Ag3 Al4 Ca2 Ga1 (P-4m2)
functional: r²SCAN
formation energy: -0.29 eV per atom

Al1 O6 V3 (C2)
functional: r2SCAN+U
formation energy: -2.66 eV per atom

Cu1 La2 S5 Sc1 (Cmc2_1)
functional: r²SCAN
formation energy: -2.08 eV per atom

C24H24O18Yb2 (P-1)
functional: r2SCAN+rVV10
formation energy: -0.81 eV per atom

Ag1 Pd2 Sc4 Zn1 (R-3m)
functional: r²SCAN
formation energy: -0.61 eV per atom

Np1 O6 Sc1 Sr1 (P-31c)
functional: r²SCAN
formation energy: -3.18 eV per atom

Hf1 Ir3 Mg2 (Cmmm)
functional: r²SCAN
formation energy: -0.74 eV per atom

NaCoZrSe3 (P21/m)
functional: r²SCAN
formation energy: -1.20 eV per atom

Co2 Pt1 Zr8 (C2/m)
functional: r²SCAN
formation energy: -0.26 eV per atom

cesium hexachloroplutonate(IV) (P-3m1)
functional: r2SCAN+rVV10
formation energy: -2.35 eV per atom
measured: formation enthalpy -466.9 kcal/mol (298 K, solution calorimetry)

elemental silicon (Cmcm)
functional: r²SCAN
formation energy: 0.13 eV per atom

Pb1 Pd1 Ti1 (F-43m)
functional: r²SCAN
formation energy: -0.38 eV per atom

Ba3TaN3Cl2 (P63cm)
functional: r²SCAN
formation energy: -1.88 eV per atom

Ho3 Pr1 Rb4 Se8 (R-3m)
functional: r2SCAN+rVV10
formation energy: -2.03 eV per atom

K2CeBiS4 (P2/m)
functional: r2SCAN+rVV10
formation energy: -1.55 eV per atom

Bi2 Ho1 Li3 S6 (C2/m)
functional: r²SCAN
formation energy: -1.27 eV per atom

calcium monoselenide (P6_3/mmc)
functional: r2SCAN+rVV10
formation energy: -2.26 eV per atom
measured: CaSe (Fm-3m): formation enthalpy -88 kcal/mol (298 K)

Al3 Ca2 Rh1 (R-3m)
functional: r²SCAN
formation energy: -0.55 eV per atom

Ag2 Au4 Zn1 (Cmmm)
functional: r²SCAN
formation energy: -0.06 eV per atom

Al1 Mg5 Sn4 (P4/mmm)
functional: r²SCAN
formation energy: -0.05 eV per atom

Rh1 Sb2 Zr6 (P-62m)
functional: r²SCAN
formation energy: -0.74 eV per atom

Ag1 Lu1 Ra1 S3 (C2/m)
functional: r²SCAN
formation energy: -1.79 eV per atom

Hf1 Mo1 O6 Pa1 (P-31c)
functional: r2SCAN+U
formation energy: -3.21 eV per atom

Au1 Ca2 Sr1 (Pnma)
functional: r²SCAN
formation energy: -0.47 eV per atom